Computed values

* spinel NiIn2O4, spin-paired calculation: r2SCAN density of states within about 0.4 eV of the Fermi level 0.923 states/eV per atom, energy relative to the ferromagnetic start 1088 meV per Ni atom
* Sc2Cu2Al in No. 71: PBEsol (remark: without LO-TO splitting) highest zone-center phonon 334 cm-1
* Co2Cu4Al in No. 12, -3% biaxial strain parallel to (001), zero out-of-plane strain: PBEsol magnetic moment 0.00 μB/atom
* ZrTeSe2 in No. 6, at the lattice parameters of ZrTeS2: MS-B86bl density of states within about 0.2 eV of the Fermi level 0.187 states/eV per atom
* NbCrMo2C2N2 in No. 164: PBEsol volume 9.8 Å³/atom
* FeCoPd2 in No. 47: WC magnetic moment 1.37 μB/atom
* wurtzite gallium phosphide, strained +1.5% in shear between [1-100] and [0001]: LDA hole mass (harmonic mean over directions) 0.248 m_e, energy relative to the unstrained cell 0.598 meV/atom, shear stress 0.636 GPa [observed: unstrained GaP (F-43m): hole mass = 0.5 m_e (298 K)]
* Mg2HgZn2Te5 in No. 119: PBEsol electron effective mass 0.09 m_e
* InGaSSe in No. 31: LDA (remark: doubtful: it relaxed to a cell whose proportions differ from the given one's by over 8%) hole mass (harmonic mean over directions) 0.374 m_e
* BiInSe2Te in No. 166: r²SCAN+D3(BJ) electron effective mass 0.26 m_e
* NiCo6Pt in No. 187: LDA volume 10.7 Å³/atom
* BaBiN3 in No. 221: HSE06 formation energy 1.20 eV/atom
* SrZrN2 in No. 122: HSE06 lattice constant a 5.792 Å, lattice constant c 8.504 Å, density 4.817 g/cm³, mean distance to the nearest neighbour 2.201 Å, shortest distance from Sr to its first shell of neighbours 2.586 Å, longest distance from Sr to its first shell of neighbours 2.586 Å
* TaAgGa2 in P4/mmm: AM05 volume 15.7 Å³/atom
* Ir3Au5 in P4/mmm: r2SCAN density 19.95 g/cm³, mean distance to the nearest neighbour 2.799 Å, lattice constant a 2.799 Å, lattice constant c 16.59 Å, mean distance from the Au site to its 12 nearest neighbours 2.857 Å
* Zr3PdNiCuAl3 in No. 174, (11-20)-plane biaxial strain: +1.5%: r2SCAN volume 16.9 Å³/atom
* YRu4Si6 in No. 121, -4.5% [110] uniaxial strain: r2SCAN theoretical band gap 0.00 eV
* Ni3FePt4 in P4/mmm: PBEsol formation energy -0.12 eV/atom
* Y4PtAl3 in No. 25, (010)-plane biaxial strain: -1.5%: r2SCAN volume 23.8 Å³/atom
* Sc2BiSbSe6 in Cm: rVV10 theoretical smallest direct gap 0.834 eV
* Ba2HgAs2 in No. 36, (001)-plane biaxial strain: -2.4%: evGW@r²SCAN theoretical band gap 0.47 eV
* BeCdSnO4 in No. 82: PBEsol elastic constant C13 68.28 GPa, elastic constant C33 84.04 GPa, elastic constant C44 36.15 GPa, Poisson's ratio (Hill average) 0.330, longitudinal speed of sound in a polycrystal 4.968 km/s, transverse speed of sound in a polycrystal 2.502 km/s
* Cs2LiGaF6 in No. 225: HSE06 theoretical band gap 8.32 eV
* Y2GeCl2 in R-3m: rev-vdW-DF2 volume 26.1 Å³/atom